Simulation summary

Compound  Symmetry  Case  Functional  Result
V6CN2  P-31m, trigonal  (11-21) slab  RPBE  RPBE adsorption energy of H -1.08 eV
Pd6Au5As  Immm  (123) surface  BEEF-vdW, on RPBE's structures  energy of adsorption E_ad of hydrogen at the BEEF-vdW level -0.05 eV; ΔE_OOH* (BEEF-vdW) 3.84 eV; ΔE_H* − ΔE_OOH* (BEEF-vdW) -3.88 eV